Calculated properties

| Compound | Space group | Theory | Remark | ΔHf [eV atom⁻¹] |
|---|---|---|---|---|
| Sc2GaAlO6 | Cm | MACE-MPA-0 (machine-learned potential) | - | -3.1 |
| Mg3SbAsP4 | P-43m | PET-MAD-S 1.6 (machine-learned potential) | - | -0.2 |
| Zn6WTeN8 | Pm | PET-OMat-S (machine-learned potential) | - | -0.1 |
| CsRbPdBr3Cl3 | C2 | DFT (r2SCAN) | - | -1.4 |
| ZrTiSe3Te | Pm | PBE+D3(BJ) | - | -1.1 |
| CaZn4Pd | Cmmm | DFT-PBE | - | -0.4 |
| Na3SbS4 | I-43m | r²SCAN+D3(BJ) | doubtful: it includes the strain energy of another functional's geometry | -1.0 |
| Ga8Se7S | Cm | PET-OMAD-S (machine-learned potential) | doubtful: it includes the strain energy of another functional's geometry | -0.6 |